Simulation summary

Compound	Space group	System	expt.	Functional	Remark	CBM depth below vacuum [eV]
hexagonal BP	No. 194	two-dimensional (2D) nanosheet, 2 monolayers	-	vdW-DF-cx	-	4.94
LiPS3	C2/m	(110) surface, 11.3 Å film	-	vdW-DF2	-	4.34
(100) tetragonal YOCl surface	-	5.9 Å slab	-	DFT (LDA)	-	3.36
In6Te3SeS2	-	two-dimensional (2D) nanosheet	-	DFT-PBEsol	doubtful	4.41
(110) thortveitite-type In2Si2O7 surface	-	15.7 Å slab	-	HSE06@PBE	-	4.68
MgZnO2	P3m1	(11-20) surface, 9.9 Å film	-	r2SCAN+rVV10	-	3.50
(110) cubic CdTe surface	No. 216	13.9 Å slab	CdTe (F-43m): electron affinity 4.28 eV (p-type)	hybrid DFT (HSE06)	-	3.66
zinc-blende GaAs	F-43m	(110) surface, 16.3 Å film	electron affinity 4.07 eV (single crystal, (110) face, photoelectric threshold minus gap)	WC+SOC	-	4.22
(110) zinc-blende BeTe surface	-	7.9 Å slab	-	LAK	-	3.12
CdI2-type PtSe2	-	two-dimensional (2D) nanosheet, 2 monolayers	-	DFT (LDA)	-	4.91
AlN	-	neutral N vacancy in a sheet, 32-atom cell	-	HSE03	-	2.40
(010) orthorhombic GaAl2PAs2 surface	No. 44	6.0 Å slab	-	PBE+SOC	-	4.87
(0001) alpha-Ga2O3 surface	-	6.8 Å slab	Ga2O3 (β): electron affinity 4 eV (bulk)	DFT-PBE	-	4.18
Cu2ClBr	Pmc21	(010) surface, 19.9 Å film	-	DFT-PBE	-	4.13
(11-20) CuPt-type InAlP2 surface	-	6.0 Å slab	-	PW91	-	4.79
tetragonal SnO	-	two-dimensional (2D) nanosheet, 1 monolayer	SnO (P4/nmm): electron affinity 3.8 eV (printed film about 4 nm thick, UPS)	rev-vdW-DF2	-	2.57